* hydroxylated (0001) surface of hexagonal La<sub>2</sub>O<sub>3</sub> with 10.0 OH groups per nm², C atom (in C9H24N3Zr; bonded to 3 H and N; one of 3 alike) of the adsorbed product of the step O-H* + Zr(NEtMe)4 → O-Zr(NEtMe)3* + HNEtMe, coverage 0.83 per nm²: r2SCAN+rVV10 (remark: one of several forms of this termination; the surface is metastable, as it has a lower form; the product may have lower forms) min. C-H bond distance 1.09 Å, longest C–H bond length 1.10 Å, length of the C–N bond 1.45 Å, height z (z = 0 at the top heavy atom of the adsorbate-free surface) 2.6 Å
* bare NiSi(010), in the setting Pnma, whose b is the shortest axis, C atom (bonded to 3 H and Si; one of 6 alike) of intact adsorbed SiMe3(NHSiMe3), coverage 0.44 per nm²: r2SCAN+rVV10 (remark: the thin slab distorts; the surface is metastable, as it has a lower form; at best metastable, as a reacted form is lower) min. C-H bond distance 1.09 Å, longest C–H bond length 1.11 Å, length of the C–Si bond 1.85 Å, height z (z = 0 at the top heavy atom of the adsorbate-free surface) 2.3 Å
* Ru(0001) (clean surface), C atom (bonded to 3 H and O) of intact adsorbed Hf(MeCp)2Me(OMe), coverage 0.63 per nm²: r2SCAN+rVV10 (remark: partly dissociated, with a bond stretched by over 18%; at best metastable, as a reacted form is lower) min. C-H bond distance 1.09 Å, longest C–H bond length 1.10 Å, length of the C–O bond 1.41 Å, height z (z = 0 at the top heavy atom of the adsorbate-free surface) 2.9 Å
* β-Si3N4(0001) with 6.0 OH and 6.0 NH per nm², C atom (in C11H24N3Zr; bonded to 3 H and N; one of 6 alike) of reacted ZrCp(NMe2)3 (turned into C11H24N3Zr (with H from the slab, on O)), coverage 0.67 per nm²: r2SCAN+rVV10 (remark: the surface is metastable, as it has a lower form; other products may be lower) min. C-H bond distance 1.09 Å, longest C–H bond length 1.10 Å, length of the C–N bond 1.45 Å, height z (z = 0 at the top heavy atom of the adsorbate-free surface) 4.9 Å
* amorphous Ta2O5 with 4.7 OH per nm², C atom (in C4H10AlO; bonded to 3 H and Al) of the adsorbed product of the step O-H* + AlMe2(OiPr) → O-AlMe(OiPr)* + CH4, coverage 0.79 per nm²: r2SCAN+rVV10 (remark: one small patch, and a learned potential made the glass; the surface is metastable, as it has a lower form; the product may have lower forms) min. C-H bond distance 1.09 Å, longest C–H bond length 1.10 Å, length of the C–Al bond 1.94 Å, height z (z = 0 at the top heavy atom of the adsorbate-free surface) 0.3 Å
* Ta(110) (clean surface), C atom (bonded to 3 H and N; one of 2 alike) of intact adsorbed SiMe3(NMe2), coverage 0.81 per nm²: r2SCAN+rVV10 min. C-H bond distance 1.09 Å, longest C–H bond length 1.10 Å, length of the C–N bond 1.49 Å, height z (z = 0 at the top heavy atom of the adsorbate-free surface) 3.2 Å
* (OH + H)/Si(100)-(2×1) (one pair per dimer, all OH on one side of the row), C atom (in C4H12NSi; bonded to 2 H, N and C; one of 2 alike) of the adsorbed product of the step O-H* + SiH2(NEt2)2 → O-SiH2(NEt2)* + HNEt2, coverage 0.85 per nm²: r2SCAN+rVV10 (remark: the surface is metastable, as it has a lower form; the product may have lower forms) min. C-H bond distance 1.09 Å, longest C–H bond length 1.10 Å, length of the C–N bond 1.48 Å, C-C bond distance 1.52 Å, height z (z = 0 at the top heavy atom of the adsorbate-free surface) 2.2 Å
* hydroxylated monoclinic ZrO2(-111), with 4.5 bridging OH per nm², C atom (bonded to 2 H and 2 C; one of 2 alike) of intact adsorbed tricarbonyl(1,3-cyclohexadiene)ruthenium, coverage 0.75 per nm²: r2SCAN+rVV10 min. C-H bond distance 1.09 Å, longest C–H bond length 1.10 Å, shortest C-C bond distance 1.51 Å, largest bonded C–C distance 1.54 Å, height z (z = 0 at the top heavy atom of the adsorbate-free surface) 4.8 Å
* Cu(111) (clean surface), C atom (bonded to 3 H and In; one of 2 alike) of intact adsorbed (3-dimethylaminopropyl)dimethylindium, coverage 1.14 per nm²: r2SCAN+rVV10 (remark: partly dissociated, with a bond stretched by over 18%; at best metastable, as a reacted form is lower) min. C-H bond distance 1.09 Å, longest C–H bond length 1.10 Å, length of the C–In bond 2.24 Å, height z (z = 0 at the top heavy atom of the adsorbate-free surface) 3.0 Å
* bare Ni(111), C atom (in C2H5Zn; bonded to 3 H and C) of the adsorbed product of the step ZnEt2 → ZnEt* + Et*, coverage 1.20 per nm²: r2SCAN+rVV10 (remark: the product may have lower forms) min. C-H bond distance 1.09 Å, longest C–H bond length 1.10 Å, C-C bond distance 1.53 Å, height z (z = 0 at the top heavy atom of the adsorbate-free surface) 4.0 Å
* Pt(111) (clean surface), C atom (in C6H18N3Si; bonded to 3 H and N; C-N 1.48 Å; one of 5 alike) of reacted SiH(NMe2)3 (split into C6H18N3Si (on Pt) and H (on Pt)), coverage 0.94 per nm²: r2SCAN+rVV10 (remark: other products may be lower) min. C-H bond distance 1.09 Å, longest C–H bond length 1.10 Å, height z (z = 0 at the top heavy atom of the adsorbate-free surface) 2.9 Å
* α-cristobalite SiO2(101) with 4.9 single silanols per nm², C atom (in CH3Cl3W; bonded to 3 H and W) of the adsorbed product of the step O-WCl4* + AlMe3 → O-WMeCl3* + AlMe2Cl (earlier: WCl5 binds at O-H and loses Cl as HCl), coverage 0.61 per nm²: r2SCAN+rVV10 (remark: the product may have lower forms) min. C-H bond distance 1.09 Å, longest C–H bond length 1.10 Å, length of the C–W bond 2.08 Å, height z (z = 0 at the top heavy atom of the adsorbate-free surface) 2.6 Å
* bare GaN(10-10) surface, C atom (bonded to 3 H and Al; one of 2 alike) of intact adsorbed AlMe3, coverage 1.01 per nm²: r2SCAN+rVV10 (remark: partly dissociated, with a bond stretched by over 18%; at best metastable, as a reacted form is lower) min. C-H bond distance 1.09 Å, longest C–H bond length 1.10 Å, length of the C–Al bond 1.95 Å, height z (z = 0 at the top heavy atom of the adsorbate-free surface) 2.9 Å
* monoclinic HfO<sub>2</sub>(-111) hydroxylated to 2.3 bridged and 2.3 terminal OH groups/nm², C atom (bonded to 3 H and B; one of 2 alike) of intact adsorbed BMe3, coverage 0.76 per nm²: r2SCAN+rVV10 min. C-H bond distance 1.09 Å, longest C–H bond length 1.10 Å, length of the C–B bond 1.61 Å, height z (z = 0 at the top heavy atom of the adsorbate-free surface) 2.4 Å
* clean Ge(100)-p(2×2) surface with asymmetric dimers, C atom (in C8H24N4Ta; bonded to 3 H and N; one of 8 alike) of the adsorbed product of the step Ta(NMe2)5 → Ta(NMe2)4* + NMe2*, coverage 0.78 per nm²: r2SCAN+rVV10 (remark: the product may have lower forms) min. C-H bond distance 1.09 Å, longest C–H bond length 1.10 Å, length of the C–N bond 1.45 Å, height z (z = 0 at the top heavy atom of the adsorbate-free surface) 2.3 Å
* W(110) (clean surface), C atom (bonded to 3 H and C) of intact adsorbed RuCpEt(CO)2, coverage 0.88 per nm²: r2SCAN+rVV10 min. C-H bond distance 1.09 Å, longest C–H bond length 1.10 Å, C-C bond distance 1.52 Å, height z (z = 0 at the top heavy atom of the adsorbate-free surface) 3.4 Å
* bare TiSi<sub>2</sub> (001) substrate (C54 phase), C atom (in C6H18N3Ti; bonded to 3 H and N; 2.9 Å above the adsorbate-free surface's top heavy atom) of reacted TiCp(NMe2)3 (split into C6H18N3Ti (on Si and Ti) and C5H5 (on Ti)), coverage 0.64 per nm²: r2SCAN+rVV10 (remark: the thin slab distorts; the surface is metastable, as it has a lower form; other products may be lower) min. C-H bond distance 1.09 Å, longest C–H bond length 1.12 Å, length of the C–N bond 1.45 Å